DFT results

| Compound | Method | Remark | Result |
|---|---|---|---|
| CH3C(C)CHC(C)CH3(a) → CH3C(C)CHC(C)CH2(a) + H(a) on the Ru(0001) facet | harmonic transition-state theory on r²SCAN+rVV10//rev-vdW-DF2 | the same calculation in rev-vdW-DF2 missed its lab check on barriers | decadic logarithm of the forward rate coefficient in s⁻¹ at 200 °C 3.1; decadic logarithm of the forward rate coefficient in s⁻¹ at 300 °C 4.8; decadic logarithm of the forward rate coefficient in s⁻¹ at 400 °C 6.0; common logarithm of the rate constant of the back reaction in s⁻¹ per site, at 300 °C and unit coverages 4.0 |
| CH3C(O)CC(CH2)O* + O* → CH3C(O)CC(CH)O* + OH* on Ir(211) | harmonic transition-state theory on optB88-vdW//rev-vdW-DF2 | the same calculation in rev-vdW-DF2 missed its lab check on barriers | log₁₀(k1/s⁻¹), forward step, per site with θ = 1 for each adsorbed reactant, T = 200 °C -2.9; log₁₀(k1/s⁻¹), forward step, per site with θ = 1 for each adsorbed reactant, T = 300 °C -0.2; log₁₀(k1/s⁻¹), forward step, per site with θ = 1 for each adsorbed reactant, T = 400 °C 1.7; common logarithm of the rate constant of the back reaction in s⁻¹ per site, at 300 °C and unit coverages 0.8 |
| MoI* + H* → Mo* + HI* on Mo(111) | harmonic transition-state theory on optB88-vdW//rev-vdW-DF2 | the same calculation in rev-vdW-DF2 missed its lab check on barriers | log₁₀(k1/s⁻¹), forward step, per site with θ = 1 for each adsorbed reactant, T = 200 °C -12.9; log₁₀(k1/s⁻¹), forward step, per site with θ = 1 for each adsorbed reactant, T = 300 °C -8.3; log₁₀(k1/s⁻¹), forward step, per site with θ = 1 for each adsorbed reactant, T = 400 °C -5.1; common logarithm of the rate constant of the back reaction in s⁻¹ per site, at 300 °C and unit coverages 11.9 |
| bromine transfer from adsorbed Ta(NH)Br4 to the N-terminated ε-TaN(10-11) surface to form adsorbed Ta(NH)Br3 | harmonic transition-state theory on rev-vdW-DF2 | this method missed its lab check on barriers | decadic logarithm of the forward rate coefficient in s⁻¹ at 200 °C 12.0; decadic logarithm of the forward rate coefficient in s⁻¹ at 300 °C 12.0; decadic logarithm of the forward rate coefficient in s⁻¹ at 400 °C 12.1; common logarithm of the rate constant of the back reaction in s⁻¹ per site, at 300 °C and unit coverages 1.9 |